Calculated properties

PBEsol predicts that the band of the rock of CH3 bonded to O (6 modes per cell) at the reacting site after the step O-H* + Si(nPr)(OMe)3 → O-Si(OMe)3* + C3H8 on a-SiO₂ terminated by OH at an areal density of 4.1 nm⁻² (1.5 nm² cell) (remark: not checked against measurements; one small patch, and a learned potential made the glass; the product may have lower forms) has a per-cell infrared absorption intensity for light polarized normal to the surface of 44 km/mol.